Computed values

Within DFT-r2SCAN, Mg4Sn3GeAs8 (P1, #1) is found to have a conduction-band effective mass of 0.10 m_e.

Co4NiVS8 (R3m, #160) ((0001)-plane biaxial strain: +1%) was studied in DFT-HSE06 (remark: doubtful), where its maximum spin magnetic moment on a single atom equals 2.442 μ_B.

Within HSEsol, Pd2NiIn4 (R-3m, #166) is found to have a calculated band-gap energy of 0.0 eV.

Ni2MnFe (P4/mmm) was studied in DFT-PBEsol, where its V/N equals 11 Å³ per atom.